DFT results

Calculations on the (100) surface of Co3Ni2Si10 [C2/m] (11.0 Å film) with LDA yield a WF of 5.12 eV.
With LDA, we obtain for a 2D slab of GeTiO3 an IP of 5.77 eV.
Calculations on Tl substituting for Hg (next to 4 Se) in Hg2Zn4Se5Te [P3m1] (25% Tl) with r²SCAN+D3(BJ) (remark: doubtful: the moment doesn't fit the electron count, so bands are partly filled on this k-mesh) yield a net magnetic moment of the simulation cell (spin only) of 0.824 μ_B and a highest spin moment of any atom of 0.146 μ_B.
With LDA, we obtain for a 2D slab of TaSnS2Se2 [Pm] (N = 2 layers) a DOS near E_F (about ±0.2 eV) of 0.410 states/eV per atom.
Calculations on Ta2Si3C5 [R3m] with PBEsol yield a ΔH_f of 0.03 eV per atom.
With PBE, we obtain for GeSiCSn [Pm] a DOS near E_F (about ±0.4 eV) of 0.110 states/eV per atom.
With optB88-vdW, we obtain for a neutral N interstitial in rock-salt HfN [Fm-3m] (32-atom cell) a DOS near E_F (about ±0.4 eV) of 0.290 states/eV per atom.
Calculations on the (001) surface of Hf2N2O [C2/c] (7.2 Å film) with PBE0@PBE yield a theoretical lowest direct bandgap of 5.000 eV.
Calculations on the (101) surface of LiMgN [P42/mmc] (8.6 Å film) with HSE06@PBE yield an IP of 4.04 eV.
With HSE06, we obtain for a 2D slab of BiSbSeS2 a theoretical energy gap of 1.17 eV.
With HSE06@PBE, we obtain for the (110) surface of tetragonal BaO2 [I4/mmm] (10.7 Å film) (remark: doubtful: the cell, or its vacuum, may be too small for this result) an electron affinity of 0.72 eV.
Calculations on the neutral Te vacancy (4-fold site) in a sheet of lanthanum telluride (LaTe3) (32-atom supercell) with PBEsol yield an out-of-plane distance between the outermost atoms of 7.738 angstrom, a mean outward displacement of first-shell atoms from the defect site of 0.261 angstrom and a largest displacement of a host atom of 0.365 angstrom.
With HSE06@PBE, we obtain for the (11-20) surface of ordered Mg0.5Hg0.5S [R3m] (thickness t = 4.1 Å) a theoretical lowest direct bandgap of 3.755 eV.
With PBE, we obtain for the (11-20) surface of MgNiO2 [R-3m] (4.5 Å film) a surface formation energy of 1.75 J/m².
Calculations on a neutral Ta vacancy (4-fold site) in Ta5Si3 [Fmmm] (32-atom cell) with PBEsol yield a DOS near E_F (about ±0.4 eV) of 0.365 states/eV per atom.
Calculations on the (110) surface of Hf3TiCN3 [P4mm] (4.5 Å film) with PBE yield a surface formation energy of 1.54 J/m².